Calculated properties

We ran r2SCAN+rVV10 on the (210) facet of BiCs2RbTe3 (space group P213, no. 198) and found that its E_surf is 0.27 J m-2.